Simulation summary

r2SCAN+rVV10 shifted to the HSE06 gap run on BaZnOTe in Cmcm finished: n∞ = 2.42, high-frequency relative permittivity = 5.84, index of refraction n for 589 nm light = 2.57, optical birefringence (λ → ∞) = 0.207, Δn at 589 nm = 0.288, threshold energy for direct absorption of 1 per micrometer = 2.81 eV